Task: estimate the r2SCAN+rVV10 result for the band of the Ru-O stretch of O bonded to C and Ru (mixed with the skeletal bend at Ru bonded to four O; one mode per cell) at the reacting site after the step O-Ru(C5H5)* + HCOOH → O-Ru(O2CH)* + CpH (earlier: RuCp2 binds at O-H and loses Cp as CpH) on α-cristobalite SiO2(101) slab bearing 4.9 single silanols (≡Si-OH) per square nanometer of surface (slab model with a cell area of 1.6 nm²) (remark: such values missed their lab check in r2SCAN+rVV10; the product may have lower forms; less sure, as it couples to atoms that were held).
Answer: ν̃_harm 407 cm⁻¹ and harmonic vibrational frequency upon H-to-D isotopic substitution 400 cm⁻¹